Simulation summary

DFT-HSE06 run on SrCdO2 in P4/mmm, on the lattice of SrCuO2 finished: calculated energy gap = 0.00 eV
r2SCAN+SOC run on Rb2TaCl6 in Fm-3m finished: ΔH_f = -1.91 eV/atom; vs experiment: Rb2TaCl6 (phase not stated): formation enthalpy -1669 kJ/mol (single crystal, 298 K)
DFT-HSE06 run on NbMo in Imma (remark: doubtful: it includes the strain energy of another functional's geometry) finished: ΔH_f = -0.14 eV/atom
PET-OMAD-S (machine-learned potential) run on Nb2Pd in No. 129 (remark: without LO-TO splitting) finished: maximum zone-center phonon frequency (no LO-TO splitting) = 224 cm^-1
DFT-PBEsol run on Ni6CoSb in No. 187 finished: V/N = 11.4 A^3/atom
DFT-r2SCAN run on Ag3AsSe4 in No. 215 finished: ΔH_f = -0.07 eV/atom
AM05 run on TiVWN3 in No. 174 finished: electronic density of states near the Fermi level (within about 0.2 eV) = 0.090 states/eV per atom
WC run on Pb3SnO6 in No. 148 finished: V/N = 14.3 A^3/atom
DFT-PBEsol run on Ti3Mo2Si2C7 in No. 160, -2.25% biaxial strain in the (0001) plane finished: V/N = 11.7 A^3/atom
r2SCAN+D3(BJ) run on SrTl2O2 in R-3m finished: calculated direct band gap = 2.050 eV
SevenNet-l3i5 (machine-learned potential) run on Pd3CuAu2In6 in No. 148 finished: ΔH_f = -0.31 eV/atom
DFT-PBEsol run on MgHgSi2As4 in No. 82 (remark: doubtful) finished: average ε_∞ = 13.85, long-wavelength index of refraction (isotropic average) = 3.721